Computed values

formula  system  functional  remark  reactive adsorption energy from the gas (negative if exothermic) [eV]
hexafluoroacetylacetone (enol) adsorbed on bare monoclinic HfO2(001)  coverage 0.95 per nm², reacted: split into C5HO2F6 (on Hf and O) and H (on O), 1 O-H bond opened  ωB97M-V//r2SCAN+rVV10  not checked against measurements; the surface is metastable, as it has a lower form; other products may be lower  -4.59